Simulation summary

We ran PET-OMAD-S (machine-learned potential) on Te$_\text{S}$ in Zn$_2$SSe in No. 115 (substituted fraction x = 1/8) and found that its substitutional energy is 1.02 eV. When W$_\text{Zr}$ in ZrCl$_3$ in No. 193 (substituted fraction x = 1/6) is calculated with GGA-PBE (remark: doubtful: it includes the strain energy of another functional's geometry), the substitutional energy is 4.86 eV. When the (100) surface of RuCuAg in I4mm (6.6 Å film) is calculated with GGA-PBEsol, the mean distance to the closest neighbouring atom is 2.475 Å, the geometric slab thickness excluding atomic radii is 5.848 Å and the separation of the closest pair of atoms is 2.241 Å. We ran PW91 on P$_\text{N}$ (next to 4 Nb and 2 Ta) in TaNbN$_2$ in No. 25 (substituted fraction x = 1/16) (remark: doubtful: it includes the strain energy of another functional's geometry) and found that its substitutional energy is 3.09 eV. When Li2TaNbO6 in R3 is calculated with HSE06@PBE, the calculated largest E$_g$ near the Fermi energy is 5.471 eV and the calculated HOMO-LUMO gap is 5.471 eV. We ran PET-MAD-S 1.6 (machine-learned potential) on neutral V$_\text{N}$ in WMoN$_2$ in No. 194 (32-atom supercell, referenced to the pure elements) and found that its formation enthalpy is 1.52 eV. We ran GGA-PBE on InAlO3 in R3m and found that its cell length a is 3.276 Å, its cell length c is 18.14 Å, its density is 5.609 g/cm³, its mean distance to the closest neighbouring atom is 1.957 Å and its separation of the closest pair of atoms is 1.891 Å. We ran PBE+D3(BJ) on MoWS$_4$ in No. 8 and found that its V/N is 17.3 Å³ per atom. We ran r²SCAN on In$_4$GaP$_2$Sb$_3$ in No. 8 and found that its density is 5.315 g/cm³, its mean distance to the closest neighbouring atom is 2.597 Å, its cell length a is 22.86 Å, its b-axis length is 4.380 Å, its cell length c is 6.196 Å and its cell angle beta (conventional cell) is 105.6 °. When B2 IrAl is calculated with GGA-PBE, the average band velocity magnitude at E$_F$ is 4.662 10⁵ m/s. We ran r²SCAN on the (10-10) surface of Al2S3 in R-3c (3.5 Å film) and found that its calculated band-gap energy is 3.49 eV. As measured, bulk Al2S3 (P61) has a band gap of 4.1 eV. We ran r²SCAN on neutral V$_\text{Mg}$ in KMgScN$_2$ in No. 115 (40-atom simulation cell) and found that its mean radial shift ⟨Δr⟩ of the defect's first neighbours (negative if inward) is 0.164 Å and its largest displacement magnitude among host-lattice atoms is 0.299 Å. We ran GGA-PBEsol on gamma-SiGe$_2$N$_4$ and found that its density is 5.792 g/cm³, its mean distance to the closest neighbouring atom is 1.853 Å, its cell length a is 8.073 Å, its mean separation ⟨d⟩ between germanium and its 4 closest neighbors is 1.989 Å and its mean separation ⟨d⟩ between silicon and its 4 closest neighbors is 1.799 Å. We ran MACE-MPA-0+D3(BJ) (machine-learned potential) on a freestanding sheet of BiSbI$_6$ in No. 149 (1L) and found that its energy of cleavage is 0.19 J m⁻². We ran GGA-PBE on a (101) slab of YOCl in No. 129 (13.2 Å slab) and found that its E$_{vac}$ − E$_{CBM}$ is 1.90 eV. When neutral V$_\text{In}$ in Ti$_4$InAlC$_2$ in No. 187 (32-atom supercell, referenced to the pure elements) is calculated with PET-OMat-S (machine-learned potential), the formation enthalpy is 1.83 eV.